First-principles data

Calculations on the neutral nitrogen vacancy (next to 6 Ta) in Ta<sub>2</sub>MoN<sub>3</sub> (space group P-6m2, hexagonal) (relative to the pure elements, supercell of 24 atoms) with revTPSS (remark: doubtful: it includes the strain energy of another functional's geometry) yield a formation energy of 4.1 eV.
Calculations on a neutral O interstitial in Y3Zn11 (space group C2/m) (28-atom cell, Y-rich) with BLYP (remark: doubtful: it includes the strain energy of another functional's geometry) yield a formation energy of -3.4 eV.